Q: What does HSE06 on r2SCAN geometries give for an O atom (bonded to 2 Ga and 1 Zn; 3.71 Å from the defect) at an O vacancy (charge 0; the missing O was bonded to 2 Ga and 1 Zn; nearest metals Ga at 1.5 Å, Ga at 1.6 Å, Zn at 3.3 Å, Ga at 3.3 Å and Ga at 3.5 Å) in a-GaZnO (Ga:Zn = 2:1) (remark: such values missed their lab check; a learned potential made the glass)?
A: The quadrupole coupling C_Q of ¹⁷O is 5.62 MHz.

Q: What does HSE06 on r2SCAN geometries give for an O atom (bonded to 1 In and 3 Zn; 3.28 Å from the defect) at an O vacancy (charge +2; the missing O was bonded to 1 In, 1 Ga and 2 Zn; nearest metals Zn at 1.9 Å, Zn at 2.2 Å, Ga at 2.4 Å, In at 2.6 Å and Zn at 3.1 Å) in amorphous In-Ga-Zn-O (In:Ga:Zn = 5:1:6) (remark: such values missed their lab check; a learned potential made the glass)?
A: The quadrupole coupling C_Q of ¹⁷O is -2.35 MHz.

Task: estimate the RPBE//rev-vdW-DF2 result for the reaction Ru(PhEt)(chd)* → Ru(cyclo[CH2CHCHCHCHCH])(PhEt)* + H* on Ru(0001) precovered with 7.5 CO per nm² (1.59 nm² cell, PhEt: ethylbenzene, chd: 1,3-cyclohexadiene) (remark: the top lies below the separated reactants or products).
Answer: energy of the transition state less that on the clean surface, both relative to the gas 0.29 eV

Task: estimate the RPBE result for diffusion of Ar along the fcc Rh Σ5 (310)[001] symmetric tilt GB (remark: the same calculation in r2SCAN missed its lab check).
Answer: energy of the substitutional Ar above the most stable state of Ar there 0.15 eV, energy of the pair of substitutional Ar and a vacancy on Rh sites above the most stable state of Ar there 0.00 eV and energy of the Ar interstitial or interstitialcy above the most stable state of Ar there 0.95 eV

Task: estimate the DFT-r2SCAN result for Sr$_{Hf}$-V$_{O}$ in monoclinic HfO$_{2}$ [P2$_{1}$/c] (3-coordinate O site, mean O–Hf bond length 2.08 Å, spin-only moments 1 μB (charge -1) and 0 μB (charge -2)).
Answer: mass-weighted displacement ΔQ between the charge states (-1/-2) 2.83 amu^½ Å and largest displacement of an atom between the charge states (-1/-2) 0.15 Å

Q: What does r2SCAN+rVV10 give for the etch step (*Ge)(*GeH)Ge(OH)2 + H2O(g) → (*Ge)Ge(OH)3 + *GeH2 (H2O breaking the Ge-Ge chain bond; once the site has reacted with 1 H2O) on Ge(110):H (1 H per top Ge) (simulation cell of 1.36 nm²)?
A: The zero-point correction to the activation barrier (from the adsorbed state) is -0.15 eV, the zero-point correction to the transition-state energy (relative to the separated reactants) is -0.05 eV, the zero-point correction to the adsorption energy before reaction is 0.1 eV and the zero-point correction to the reaction energy (from the separated reactants to the product) is 0.01 eV.

Q: What does r2SCAN+rVV10 give for the band of the bend of OH bonded to Si (mixed with the Si-O stretch of OH bonded to Si; motion of the slab's own bonds; the lower in wavenumber of 2 such; one mode per cell) at the reacting site before the step O-SiMe3* + Sn(NMe2)4 → O-Sn(NMe2)3* + SiMe3(NMe2) (earlier: SiMe3(NMe2) binds at O-H and loses NMe2 as HNMe2) on OH-terminated α-cristobalite SiO$_{2}$(101) with 4.9 single Si-OH groups per nm² (in-plane cell area of 1.6 nm²)?
A: The share of the named motion in the band is 39 %.

Q: What does PBE0-D3(BJ)/SMD//B3LYP-D4 give for the aqueous cleavage of the Si-Si bond of SiH2(SiH3)-SiH3 (a cluster model of silicon) by F⁻ (2 further explicit waters, etchant at 1 mol/L, associative path) (remark: this method missed its lab check; the change with temperature is unreliable; rough, as its top isn't a saddle)?
A: The log10 of the Eyring rate per bond in s⁻¹ (80 °C, 1 mol/L of etchant) is -2.3.

Q: What does PBEsol on HSE06 geometries give for the point defect Co$_{i}$ in diamond cubic Si (charge 0, spin 1/2, about D3d symmetry, nucleus: Si with 1 Co at 2.33 Å and 4 Si at 2.33 to 2.43 Å, 2.33 Å from the atom with the most spin, mean of 6 alike) (remark: not HSE06's ground state; another electronic state than HSE06's; not a gapped ground state in this method)?
A: The net spin on the atom (in its Voronoi cell) is 0.028 electrons.

Q: What does DFT-r2SCAN give for interstitial Ir in wurtzite GaN [P63mc] (charge -1)?
A: The Bader charge of N (mean over 2 atoms 2.1 Å from the defect's centre) is -1.50 e, the Bader charge of Ga (one atom 2.2 Å from the defect's centre) is 1.22 e, the Bader charge of Ga (mean over 2 atoms 2.4 Å from the defect's centre) is 1.57 e, the Bader charge of N (one atom 2.5 Å from the defect's centre) is -1.58 e, the Bader charge of Ga (mean over 2 atoms 2.5 Å from the defect's centre) is 1.60 e and the Bader charge of N (one atom 3.0 Å from the defect's centre) is -1.57 e.

Task: estimate the DFT-r2SCAN result for an In atom (bonded to 5 O; 3.96 Å from the defect) at an O vacancy holding one H (charge -1; as H on metal; the missing O was bonded to 1 In and 2 Ga; nearest metals In at 1.8 Å, Ga at 1.8 Å, Ga at 2.4 Å, Ga at 3.2 Å and Ga at 3.3 Å) in amorphous In-Ga-Zn oxide (In:Ga:Zn = 1:4:1) (remark: not checked against measurements; a learned potential made the glass; metals trap two of the electrons, and in HSE06 such forms are almost never as stable as charge +1; without the cell's charged background, about 0.2 eV higher per unit of positive charge; with the core hole its sign may differ).
Answer: initial-state In 1s binding-energy shift (relative to its element's mean in the defect-free film) -0.29 eV and initial-state In 1s binding-energy shift (relative to the same atom without the defect) 0.07 eV

Q: What does PBEsol on HSE06 geometries give for Be$_{Ga}$-C$_{O}$ in β-Ga$_{2}$O$_{3}$ (charge state 0, S = 1/2, at the Ga site coordinated by 4 O (mean bond length 1.84 Å) and the O site coordinated by 3 Ga (mean bond length 1.87 Å), approximately C1 symmetry) (remark: this charge is never the stable one)?
A: The net spin on all the Be atoms is 0.07 electrons, the net spin on all the C atoms is 0.67 electrons, the net spin on all the Ga atoms is 0.06 electrons and the net spin on all the O atoms is 0.20 electrons.

Q: What does LAK on r2SCAN geometries give for an O atom (bonded to 1 In and 3 Zn; 3.33 Å from the defect) at interstitial H (charge -1; as a hydroxyl; nearest metals Zn at 2.5 Å, Zn at 2.8 Å, In at 2.8 Å, In at 2.8 Å and Zn at 2.8 Å) in amorphous In-Ga-Zn oxide (In:Ga:Zn = 5:1:3) (remark: such values missed their lab check; a learned potential made the glass; it may ionize in a larger cell; metals trap two of the electrons, and in HSE06 such forms are almost never as stable as charge +1; includes a lasting rearrangement of the glass)?
A: The quadrupole coupling C_Q of ¹⁷O is -2.76 MHz.

Task: estimate the HISS + one-dimensional multiphonon theory with HSE06 coupling result for Si$_{Ga}$-V$_{Ga}$ in InGaZnO$_{4}$ [P2/m] (cation-ordered structure, total magnetic moment 1 μB for q = +1 and 0 μB for q = 0) (remark: one charge is never the lowest (negative U); other routes probably dominate; such values missed their lab check badly, and real capture can be far faster).
Answer: direct multiphonon capture cross-section at 300 K (electron capture at charge +1) 5.2e-17 cm²

Task: estimate the DFT-r2SCAN result for a Si dangling bond (backed by two Si and one O) with added H near the interface of Al-doped HfO2/SiO2 on Si(001) (0.6 Å deep in Si, interface 1, top SiO$_{2}$/Si(001) interface) (remark: one site in one model; this method missed its lab check).
Answer: Si-H bond length (charge state 0) 1.484 Å, harmonic Si-H stretch wavenumber (charge state 0) 2211 cm-1, anharmonic Si-H stretch wavenumber (charge state 0) 2145 cm-1, harmonic Si-D stretch wavenumber (charge state 0) 1591 cm-1 and anharmonic Si-D stretch wavenumber (charge state 0) 1556 cm-1

Task: estimate the DD-RSH-CAM result for interstitial Ti in Zn4SeS3 [P-43m] (an ordered alloy) (remark: a lower state may be missing; this method missed its lab check on levels).
Answer: zero phonon line (hole capture at charge +1) 2.50 eV, relaxation energy (hole capture at charge +1) 0.30 eV, mean phonon energy (hole capture at charge +1) 32 meV, lower bound on the Huang Rhys factor (hole capture at charge +1) 9.2, classical barrier to nonradiative capture (hole capture at charge +1) 4.09 eV and emission peak if radiative (hole capture at charge +1) 2.20 eV

Task: estimate the r2SCAN+rVV10 result for the band of the rock of CH3 bonded to Si (mixed with the antisymmetric Si-C stretch of CH3 bonded to Si; the 2nd highest in wavenumber of 3 such; 2 modes per cell) at the reacting site after the step SiHMe3 → SiMe3* + H* on uncovered (111) face of iridium (in-plane cell area of 1.0 nm²) (remark: such values missed their lab check in r2SCAN+rVV10; the product may have lower forms).
Answer: harmonic wavenumber (intensity-weighted mean) 729 cm-1

Q: What does r2SCAN on HSE06 geometries give for a vacancy of Ga next to interstitial H in zinc-blende GaP [F-43m] (charge 0, spin 1, about C3v symmetry, nucleus: H with 1 P at 1.41 Å, part of the defect, 2.86 Å from the atom with the most spin)?
A: The isotropic ¹H hyperfine coupling a is 0.56 MHz, the axial ¹H hyperfine coupling b (A∥ = a + 2b) is 0.69 MHz and the net spin on the atom (in its Voronoi cell) is 0.036 electrons.

Task: estimate the RPBE//rev-vdW-DF2 result for the reaction Si3H8* → SiH3SiHSiH3* + H* on Si-terminated IrSi(011) (axes b < a < c) precovered with 2.5 CH2CHCH2 per nm² (in-plane cell area 1.57 nm²) (remark: not checked against measurements; it may split as it lands; the layer rearranges into a higher form than its reference, and a lower one may exist; an adsorbate has partly split).
Answer: reaction energy (each species adsorbed separately) -0.76 eV

Task: estimate the r2SCAN ΔSCF on r2SCAN+rVV10 geometries result for an O atom (in ClMoO2; bonded to Mo, and to 2 Cu of the surface) of the adsorbed product of the step MoO2Cl2 → MoO2Cl* + Cl* on bare Cu(110) (coverage 0.93 per nm²) (remark: not checked against measurements; not fully relaxed in its magnetic state; the product may have lower forms).
Answer: core-level O 1s binding-energy shift (relative to O bonded to Mo in gaseous MoO2Cl2, after adding the adsorbate-free surface's work function) -3.65 eV, initial-state part of the O 1s shift (relative to O bonded to Mo in gaseous MoO2Cl2, after adding the adsorbate-free surface's work function) -0.68 eV and final-state (screening) part of the O 1s shift (relative to O bonded to Mo in gaseous MoO2Cl2, after adding the adsorbate-free surface's work function) -2.97 eV

Q: What does LAK on r2SCAN geometries give for a Zn atom (bonded to 4 O at 1.93 to 1.98 Å) in a-GaZnO (Ga:Zn = 1:2) (quenched structure 3, no defects) (remark: such values missed their lab check; a learned potential made the glass)?
A: The quadrupole coupling C_Q of ⁶⁷Zn is -15.9 MHz.

Task: estimate the r2SCAN+rVV10 result for the band of the C-H stretch of CH3 bonded to Al and Mo (the higher in wavenumber of 2 such; one mode per cell) at the reacting site after the step AlMe3 → AlMe2* + Me* on uncovered (110) face of molybdenum (in-plane cell area of 1.1 nm²) (remark: the product may have lower forms).
Answer: mean length of the stretching bonds 1.096 Å and Cartesian force constant between the bond's two atoms (along the bond) 29.8 eV/Å²

Task: estimate the harmonic transition-state theory on rev-vdW-DF2 result for the reaction AlCpCl* → AlCl* + (Cp)* on Al-terminated D023-ZrAl3(110) (remark: this method missed its lab check on barriers).
Answer: log10 of the forward rate constant in s⁻¹ (200 °C) 9.0, log10 of the forward rate constant in s⁻¹ (300 °C) 9.6, log10 of the forward rate constant in s⁻¹ (400 °C) 10.1 and log10 of the backward rate constant in s⁻¹ (300 °C, per site at unit coverages) 11.4

Q: What does DFT-HSE06 give for the point defect Os$_{Zr}$ in monoclinic ZrO$_{2}$ (charge -3, spin 1/2, about C1 symmetry, nucleus: Os with 4 O at 1.97 to 2.09 Å and 1 Zr at 2.64 Å, part of the defect and with the most spin) (remark: transition-metal guests' couplings missed their lab check; this charge is never the stable one; the orbital term is left out, and may be large; the isotropic part lacks core polarization; in a test radical the isotropic part was over 25% off the all-electron value)?
A: The axial ¹⁸⁹Os hyperfine coupling b (A∥ = a + 2b) is -73.7 MHz.

Q: What does DFT-HSE06 give for Ga$_{Al}$-O$_{N}$ in 2H-AlN (charge 0, spin 1/2, about Cs symmetry, nucleus: O with 3 Al at 1.81 to 1.83 Å, part of the defect, 2.51 Å from the atom with the most spin) (remark: this charge is never the stable one)?
A: The isotropic ¹⁷O hyperfine coupling a is -197 MHz, the axial ¹⁷O hyperfine coupling b (A∥ = a + 2b) is -18.6 MHz, the quadrupole coupling eQVzz/h of ¹⁷O is 3.16 MHz, the field-gradient asymmetry η is 0.05, the net spin on the atom (in its Voronoi cell) is 0.154 electrons and the net s spin on the atom (in its PAW sphere) is 0.021 electrons.

Q: What does LAK on r2SCAN geometries give for an O atom (bonded to 3 Ga; 3.23 Å from the defect) at an O vacancy (charge 0; the missing O was bonded to 3 Ga; nearest metals Ga at 1.6 Å, Ga at 1.6 Å, Ga at 2.9 Å, Zn at 3.7 Å and Ga at 3.7 Å) in a-GaZnO (Ga:Zn = 5:1) (remark: such values missed their lab check; a learned potential made the glass)?
A: The quadrupole coupling C_Q of ¹⁷O is 5.40 MHz.

Q: What does DFT-r2SCAN give for the point defect Sb$_{Al}$ in rhombohedral LaAlO$_{3}$ (charge state +2)?
A: The Bader charge of O (mean over 6 atoms 1.9 Å from the defect's centre) is -1.44 e, the Bader charge of La (mean over 8 atoms 3.4 Å from the defect's centre) is 2.15 e and the Bader charge of Al (mean over 3 atoms 3.8 Å from the defect's centre) is 2.52 e.

Q: What does DD-RSH-CAM give for the point defect B$_{i}$ in MgZn$_{7}$Se$_{8}$ [F$\bar{4}$3m] (alloy with an ordered atomic arrangement) (remark: a lower state may be missing; the guest may have taken a host atom's site; this method missed its lab check)?
A: The highest stable charge is 3 e.

Task: estimate the HISS result for an O dangling bond (backed by two Al) with added H near the interface of amorphous Al2O3 on monolayer WSe2 (1.3 Å into the amorphous Al2O3 from interface 1) (remark: one site in one model; the defect moves or rebonds away from this site; a lower structure may be missing; not checked against measurements).
Answer: passivation reaction energy (negative if exothermic) exchanging atoms with H2 molecules (Fermi level at mid-gap of monolayer WSe2) -0.63 eV

Task: estimate the DFT-HSE06 result for Pd migration by the interstitial mechanism in CuAu-I ordered InGaAs2 [P-4m2] (an ordered alloy, path: the lowest for long-range travel within one plane, charge 0) (remark: not checked against measurements).
Answer: migration barrier 0.19 eV

Q: What does DFT-r2SCAN give for Al on Si's site next to a vacancy of C in 4H-SiC [P63mc] (on the hexagonal site of C and the quasi-cubic site of Si, net spin 0 μB at charge +1 and 1 μB at charge 0, in a metastable form at charge +1) (remark: such values missed their lab check)?
A: The emission width at 0 K (electron capture at charge +1) is 0.34 eV and the emission width at 0 K (hole capture at charge 0) is 0.38 eV.

Q: What does HSE06 on r2SCAN geometries give for a Zn atom (with a share of the trapped electrons; neighbours O at 1.89, 1.98 and 2.27 Å; nearest metal Ga at 2.33 Å; 1.76 Å from the defect) at an O vacancy with one H 3.9 Å away (charge -1; as H on metal; the missing O was bonded to 2 In and 1 Zn; the metals nearest to the vacant site are Ga at 1.1 Å, Zn at 1.8 Å, Zn at 2.0 Å, In at 3.3 Å and Zn at 3.4 Å) in amorphous In-Ga-Zn-O (In:Ga:Zn = 3:1:1) (remark: such values missed their lab check; a learned potential made the glass; it may ionize in a larger cell; metals trap two of the electrons, and in HSE06 such forms are almost never as stable as charge +1)?
A: The quadrupole coupling C_Q of ⁶⁷Zn is 36.7 MHz and the field-gradient asymmetry η is 0.81.